Simulation summary

Formula, Space group, Theory, Bulk modulus [GPa]
ordered Sc₀.₅In₀.₅WN₃, Pm, DFT-PBEsol, 110